gaseous Ni(dmamp), name: (1-dimethylamino-2-methyl-2-propoxo)nickel
functional: PBE0-D3(BJ)//ωB97X-D3(BJ)
remark: not checked against measurements; a ground state's spin is unsure
adiabatic electron affinity (AEA): 0.38 eV
anion VDE: 0.54 eV